DFT results

Task: estimate the DD-PBE0 on HSE06 geometries result for F_C-V_Si in 4H-silicon carbide [P6₃mc] (4H polytype, charge -2, spin 1/2, on the hexagonal site of Si and the quasi-cubic site of C, about C1 symmetry, nucleus: Si with 4 C at 1.83 to 1.91 Å, 1.83 Å from the atom with the most spin) (remark: the isotropic part lacks core polarization).
Answer: isotropic ²⁹Si hyperfine coupling a 27.9 MHz and axial ²⁹Si hyperfine coupling b (A∥ = a + 2b) 0.63 MHz

Q: What does HSE06 hybrid DFT give for Irᵢ in diamond cubic silicon [Fd3̄m] (charge 0, spin 1/2, about Cs symmetry, nucleus: Si with 4 Si at 2.33 to 2.53 Å and 1 Ir at 2.38 Å, 4.69 Å from the atom with the most spin) (remark: the isotropic part lacks core polarization)?
A: The isotropic ²⁹Si hyperfine coupling a is -14.0 MHz and the axial ²⁹Si hyperfine coupling b (A∥ = a + 2b) is -16.6 MHz.

Q: What does HSE06 hybrid DFT give for Cᵢ in β-silicon nitride (charge -1, spin 1/2, about Cs symmetry, nucleus: Si with 4 N at 1.73 to 1.74 Å, 4.8 Å from the atom with the most spin, mean of 2 alike) (remark: the isotropic part lacks core polarization)?
A: The isotropic ²⁹Si hyperfine coupling a is -2.74 MHz and the axial ²⁹Si hyperfine coupling b (A∥ = a + 2b) is -0.26 MHz.

Task: estimate the PBEsol on HSE06 geometries result for B_Si-N_O in alpha-quartz silica (charge 0, spin 1, about C1 symmetry, nucleus: Si with 3 O at 1.59 to 1.60 Å and 1 N at 1.78 Å, 1.78 Å from the atom with the most spin) (remark: the ground state is unsure; HSE06, which gave the structure, may spread the hole too far; the isotropic part lacks core polarization).
Answer: isotropic ²⁹Si hyperfine coupling a 23.3 MHz and axial ²⁹Si hyperfine coupling b (A∥ = a + 2b) -0.80 MHz